Simulation summary

Ge6H14O5 (space group C2), at 3 GPa by r²SCAN+D3(BJ) -> density 3.379 g/cm³, mean distance to the nearest neighbour 1.282 Å, mean distance from the Ge site to its first shell of neighbours 1.521 Å
hexagonal SiSe2 (space group P63/mmc) by rev-vdW-DF2 -> density 5.041 g/cm³, mean distance to the nearest neighbour 2.577 Å, lattice constant a 3.513 Å, lattice constant c 11.47 Å, shortest distance from Si to another atom 2.577 Å; vs lab value: SiSe2 (Ibam): density 3.65 g/cm³
trigonal Mo2CsScO8 (space group P-3m1) by DFT-HSE06 -> density 3.385 g/cm³, mean distance to the nearest neighbour 1.909 Å, lattice constant a 5.838 Å, lattice constant c 8.274 Å, mean distance from the Mo site to its 4 nearest neighbours 1.755 Å
TaSnSi6C4Ge4 (space group Amm2) by DFT-r2SCAN -> density 5.284 g/cm³, mean distance to the nearest neighbour 2.056 Å, lattice constant a 6.458 Å, lattice constant b 7.584 Å, lattice constant c 10.35 Å, mean distance from the Ta site to its 4 nearest neighbours 2.468 Å
orthorhombic TaTiVSi3 (space group Imm2) by DFT-r2SCAN -> density 6.315 g/cm³, mean distance to the nearest neighbour 2.485 Å, lattice constant a 3.579 Å, lattice constant b 5.048 Å, lattice constant c 10.60 Å, mean distance from the Si site to its 6 nearest neighbours 2.519 Å
stannite ZnAg2GeSe4 by DFT-r2SCAN -> density 5.599 g/cm³, mean distance to the nearest neighbour 2.465 Å, lattice constant a 5.629 Å, lattice constant c 12.54 Å, mean distance from the Se site to its 4 nearest neighbours 2.536 Å
KHf2Cl6 (space group P-31m) by DFT-r2SCAN -> density 4.064 g/cm³, mean distance to the nearest neighbour 2.607 Å, lattice constant a 6.016 Å, lattice constant c 7.935 Å, mean distance from the K site to its 6 nearest neighbours 3.130 Å
TiRu2Al5 (space group Cm) by DFT-r2SCAN -> density 5.359 g/cm³, mean distance to the nearest neighbour 2.596 Å, lattice constant a 19.18 Å, lattice constant b 2.900 Å, lattice constant c 4.334 Å, β of the conventional cell 98.28 °
Ag2PdAl3 (space group P3m1) by DFT-PBEsol -> density 7.047 g/cm³, mean distance to the nearest neighbour 2.660 Å, lattice constant a 2.912 Å, lattice constant c 12.93 Å, mean distance from the Pd site to its 12 nearest neighbours 2.796 Å
tetragonal RhRb2CsO4 (space group I-4m2) by DFT-HSE06 -> density 4.618 g/cm³, mean distance to the nearest neighbour 2.271 Å, lattice constant a 6.601 Å, lattice constant c 7.771 Å, mean distance from the Rh site to its 4 nearest neighbours 1.837 Å
trigonal LaBaNaBr6 (space group P3) by DFT-PBEsol -> density 4.847 g/cm³, mean distance to the nearest neighbour 3.079 Å, lattice constant a 8.086 Å, lattice constant c 4.711 Å, mean distance from the Ba site to its 9 nearest neighbours 3.287 Å
cubic MoNb (space group Pm-3m), -1% uniaxial strain along [110] by DFT-PBEsol -> density 9.672 g/cm³, mean distance to the nearest neighbour 2.747 Å, shortest distance from Nb to its first shell of neighbours 2.747 Å, longest distance from Nb to its first shell of neighbours 2.776 Å, mean transverse strain 0.352 %
monoclinic Ba5Se2I6 (space group C2/m) by r²SCAN+rVV10 -> density 4.473 g/cm³, mean distance to the nearest neighbour 3.262 Å, lattice constant a 15.40 Å, lattice constant b 4.865 Å, lattice constant c 16.35 Å, β of the conventional cell 103.1 °
HfSnPt3Se10 (space group P3m1) by r²SCAN+rVV10 -> density 8.067 g/cm³, mean distance to the nearest neighbour 2.583 Å, lattice constant a 3.749 Å, lattice constant c 28.27 Å, mean distance from the Hf site to its 6 nearest neighbours 2.669 Å
Sn3S2Te (space group Immm) by DFT-r2SCAN -> density 5.585 g/cm³, mean distance to the nearest neighbour 2.924 Å, lattice constant a 4.234 Å, lattice constant b 6.065 Å, lattice constant c 12.69 Å, mean distance from the Sn site to its 6 nearest neighbours 3.009 Å
tetragonal Cu2YP2Te2O4 (space group I4/mmm) by r²SCAN+D3(BJ) -> density 5.817 g/cm³, mean distance to the nearest neighbour 2.204 Å, lattice constant a 3.623 Å, lattice constant c 25.98 Å, mean distance from the P site to its 4 nearest neighbours 1.939 Å